DFT results

Formula; Symmetry; Case; Method; Remark; Result
MnVF4; Cmmm; -; r2SCAN+U; -; "maximum phonon frequency 525 cm⁻¹; highest zone-centre LO frequency 524 cm⁻¹; centroid of the phonon DOS 264 cm⁻¹; θD (from mean phonon frequency) 507 K; width of the widest forbidden frequency range between phonon bands 0 cm⁻¹; ZPE 49.1 meV atom⁻¹"
MoBiO4F; C2/m, No. 12; -; r²SCAN; -; "closest Mo–O contact distance 1.73 angstrom; closest Bi–F contact distance 2.19 angstrom"
rhodium trifluoride (RhF3); Fd-3m, No. 227; -; r²SCAN; -; "electronic dielectric constant 3.71; lattice contribution to the static dielectric constant 0.92; n 1.93; birefringence δ 0.000; sub-bandgap reflectance 0.100; electronic contribution to the polarizability 7.67 Å³ per formula unit"
AlKH4P4O14; P-1, No. 2; electron transport; r2SCAN + SOC; -; "Seebeck coefficient (1e+18 cm⁻³ doping, 600 K) -500 μV K⁻¹; Seebeck coefficient (1e+19 cm⁻³ doping, 600 K) -304 μV K⁻¹; Seebeck coefficient (1e+20 cm⁻³ doping, 600 K) -129 μV K⁻¹"
tungsten difluoride dioxide (WO2F2); Cmcm, No. 63; -; r2SCAN+rVV10; -; "1D u_rms(W) at 298 K 0.070 angstrom; 1D u_rms(O) at 298 K 0.101 angstrom; 1D u_rms(F) at 298 K 0.110 angstrom"
Sc2TeSe2; Immm, No. 71; -; r2SCAN+rVV10; -; "rms displacement of Sc along the a axis at 298 K 0.092 angstrom; b-axis RMS displacement of Sc at 298 K 0.090 angstrom; root-mean-square displacement of scandium along the c axis at 298 K 0.105 angstrom; rms displacement of Te along the a axis at 298 K 0.085 angstrom; b-axis RMS displacement of Te at 298 K 0.205 angstrom; root-mean-square displacement of tellurium along the c axis at 298 K 0.087 angstrom"
Zn2CuCa2P3; P63/mmc, No. 194; -; r²SCAN; -; heat capacity per unit mass at constant volume and 298 K 0.499 J g⁻¹ K⁻¹
Ba2MnSnO6; Fm-3m; -; r2SCAN+U; without LO-TO splitting; maximum zone-center phonon frequency (no LO-TO splitting) 716 cm⁻¹
ordered GaSb0.125As0.875; F-43m, No. 216; -; r²SCAN; -; "phonon-induced slope of Eg(T) at 300 K without thermal expansion -0.23 meV/K; electron-phonon zero-point renormalization of the band gap (fixed lattice) -30 meV; fixed-lattice el-ph ΔEg(300 K) including ZPR -81 meV"
ordered Mg0.5Cd0.5Te; Pm, No. 6; -; r2SCAN+rVV10 and r2SCAN; signs depend on the cell's orientation; "piezoelectric charge constant (d31) -0.9 pC/N; piezoelectric charge constant (d32) -0.6 pC/N; piezoelectric charge constant (d33) 1.6 pC/N; piezoelectric charge constant (d35) -1.9 pC/N"
RhSbS; P213, No. 198; electron transport; HSE06 + SOC; -; "Seebeck coefficient (1e+18 cm⁻³ doping, 300 K) -677 μV K⁻¹; Seebeck coefficient (1e+19 cm⁻³ doping, 300 K) -479 μV K⁻¹; Seebeck coefficient (1e+20 cm⁻³ doping, 300 K) -283 μV K⁻¹; Seebeck coefficient (1e+21 cm⁻³ doping, 300 K) -111 μV K⁻¹"
Cu2ZnSiSe2S2; Fmm2; electrons; r2SCAN + SOC; -; "peak τ-scaled power factor σS²/τ at 300 K 4.8 ×10¹⁰ W/(m K² s); peak τ-scaled power factor σS²/τ at 600 K 19 ×10¹⁰ W/(m K² s); peak τ-scaled power factor σS²/τ at 900 K 41 ×10¹⁰ W/(m K² s)"